HSE06 predicts that Si3≡C• adatom over a second-layer C near the polar-face nitrided SiO2/4H-SiC interface (0.5 Å into the amorphous SiO2 from interface 1, the Si face, (0001), of 4H-SiC against nitrided SiO2, total charge +1, reaction: C-H → bare C + H in a nearby bond) (remark: one path at one site in one model; the bonds that change differ from those named; an end point may not be fully relaxed; this method missed its lab check) has an energy of the initial state relative to the neutral passivated site alone and a hole at the valence edge of 4H-SiC of 0.21 eV.